Calculated properties

Compound; Space group; Functional; Result; experiment
beta-GaN; -; r²SCAN; hole effective mass m_h* harmonically averaged over directions 0.366 m_e; GaN (wurtzite, P63mc): hole mass 0.8 m_e (approximate)
SrCr2Si2O8; P-3c1; PBE+U; ΔE_f -2.79 eV atom⁻¹; -